baddeleyite (zirconia), Ga$_{\mathrm{Zr}}$-Ti$_{\mathrm{Zr}}$ complex, charge 0, spin 1/2, about C1 symmetry, nucleus: Zr with 7 O at 2.05 to 2.23 Å, 2.15 Å from the atom with the most spin | HSE06 (remark: hardly checked against measurements for such a metal; a lower, rearranged state exists; the isotropic part is numerically unsure by about 3 MHz; the isotropic part lacks core polarization) | isotropic ⁹¹Zr hyperfine coupling a 11.8 MHz